Ge₂BiSb₃Te₈ [No. 8] | rev-vdW-DF2 | mean atomic volume 32 A^3/atom